{"formula": "NiMn2Cr", "sg": "No. 225", "case": "+1.2% biaxial strain in the (001) plane", "xc": "MEAM (force field)", "remark": "without LO-TO splitting", "top optical phonon [cm⁻¹]": 270}